Simulation summary

When a neutral V$_{C}$ center (site 3 of 3) in Ti$_{6}$C$_{5}$F (C2/m) (36-site supercell, all Δμ = 0 relative to the elemental phases) is calculated with PBEsol, the ΔE$_{f}$ is 1.61 eV. When a neutral V$_{Y}$ center (next to 3 Ca, 12 Mg and 1 Y) in CaMg$_{8}$Y$_{3}$ intermetallic (P3m1) (36-site supercell, all Δμ = 0 relative to the elemental phases) is calculated with r2SCAN+rVV10 (remark: doubtful: it includes the strain energy of another functional's geometry), the ΔE$_{f}$ is 1.73 eV. When a neutral Sr interstitial in Sr11Ca (P4/mmm) (24-atom cell, Sr-rich) is calculated with r2SCAN, the ΔE$_{f}$ is 2.07 eV. When a neutral V$_{Ru}$ center (site 4 of 4) in Ti$_{3}$Ru$_{8}$Al$_{5}$ intermetallic (I4mm) (32-site supercell, all Δμ = 0 relative to the elemental phases) is calculated with r2SCAN, the ΔE$_{f}$ is 2.03 eV. When a neutral V$_{Ge}$ center in MgSc$_{2}$Ge$_{2}$ (magnesium scandium germanide) (P4/mbm) (30-site supercell, all Δμ = 0 relative to the elemental phases) is calculated with HSE06 (remark: doubtful: it includes the strain energy of another functional's geometry), the ΔE$_{f}$ is 2.28 eV. When a neutral V$_{Al}$ center in a sheet of GaAlSe$_{3}$ (gallium aluminum selenide) (60-site supercell, all Δμ = 0 relative to the elemental phases) is calculated with r2SCAN+D3(BJ)-ATM (remark: doubtful: it includes the strain energy of another functional's geometry), the ΔE$_{f}$ is 5.21 eV. When a neutral V$_{Sb}$ center (4-fold site) in RbMg$_{4}$Sb$_{3}$ (rubidium magnesium antimonide) (R$\bar{3}$m) (32-site supercell, all Δμ = 0 relative to the elemental phases) is calculated with optB88-vdW (remark: doubtful: it includes the strain energy of another functional's geometry), the ΔE$_{f}$ is 2.80 eV. When a neutral Se$_{Pt}$ center (next to 3 Se and 3 Te) in PtSeTe (P$\bar{3}$m1) (36-site supercell, all Δμ = 0 relative to the elemental phases) is calculated with r2SCAN+D3(BJ), the ΔE$_{f}$ is 1.80 eV. We ran r2SCAN on a neutral He$_{i}$ center in ordered Mg$_{0.5}$Zn$_{0.5}$O (P3m1) (36-site supercell, all Δμ = 0 relative to the elemental phases) and found that its ΔE$_{f}$ is 1.08 eV. When a neutral V$_{Cr}$ center in CrRh$_{2}$Sn intermetallic (I4/mmm) (32-site supercell, all Δμ = 0 relative to the elemental phases) is calculated with SevenNet-0 (machine-learned potential), the ΔE$_{f}$ is 0.61 eV. We ran r2SCAN-L on a neutral C interstitial in Ti6AuAs2 (P31m) (27-atom cell, from the pure elements) (remark: doubtful: it includes the strain energy of another functional's geometry) and found that its ΔE$_{f}$ is 0.76 eV. When a neutral V$_{Mn}$ center in Nb$_{2}$Mn$_{3}$Ir intermetallic (P6$_{3}$/mmc) (36-site supercell, all Δμ = 0 relative to the elemental phases) is calculated with MACE-MPA-0+D3(BJ) (machine-learned potential), the ΔE$_{f}$ is 2.38 eV.